Crystal  Symmetry  Theory  Valence spin splitting [meV]  Valence spin splitting coefficient α [eV Å]  Conduction spin splitting [meV]  Conduction spin splitting coefficient α [eV Å]
RaLaCuS3  Cmcm  r²SCAN + SOC  0.00  0.00  0.00  0.00
LuICl2  C2/m  r²SCAN + SOC  0.00  0.00  0.00  0.00
Ag2Co2GeO6  C2/m  r²SCAN + SOC  0.00  0.00  0.00  0.00
Cs6ZnBr8  R-3  r²SCAN + SOC  0.00  0.00  0.00  0.00
bixbyite Ga2O3  -  r²SCAN + SOC  0.00  0.00  0.00  0.00
SrThAs2  R-3m  r²SCAN + SOC  0.00  0.00  0.00  0.00
Ba3AlO4F  Pnma  r²SCAN + SOC  0.00  0.00  0.00  0.00
BaSn2F6  C2/c  r²SCAN + SOC  0.00  0.00  0.00  0.00